Calculations on CCu₄O₆Si (space group C2) with DFT (PBE) yield an energy of formation of -1.04 eV per atom. Calculations on 4H-ZnSe (space group P63mc) with DFT (PBEsol) (remark: doubtful) yield a mean electronic relative permittivity of 7.362 and a long-wavelength refractive index (mean over directions) of 2.713. Measurements on ZnSe (phase not stated) find a refractive index of 2.39 (single crystal, at 10600 nm, cubic). Measurements on ZnSe (zincblende, F-43m) find an electronic permittivity of 6.1. Calculations on a sheet of GeC (+0.8% uniaxial strain along a shortest lattice vector) with DFT (PBEsol) yield an ionization potential of 4.93 eV. Calculations on Br₂PPb₂Rb (space group P6̄m2) (-2% (0001) biaxial strain) with RPBE yield a volume of 34.5 Å³ per atom. With DFT-LDA, we obtain for ordered Ge₀.₅Si₂.₅N₄ (space group Pm) (-1.6% (010) biaxial strain) a mean in-plane stress, positive in tension of -8.872 GPa. Calculations on FeMnNi (space group Fmm2) with DFT (PBE) yield a volume of 11.0 Å³ per atom. Calculations on chalcopyrite As₂CdSi with DFT (PBEsol) yield a volume of 23.8 Å³ per atom. With SevenNet-l3i5 (machine-learned potential), we obtain for GeLa₂MgO₆ (space group P4/mmm) a volume of 11.9 Å³ per atom.